Simulation summary

crystal & space group & theory & D_calc [g/cc] & atomization energy per atom [eV atom⁻¹] \\
\hline
Ba2OsH6 & Fm-3m, #225 & r²SCAN & 5.98 & 3.56 \\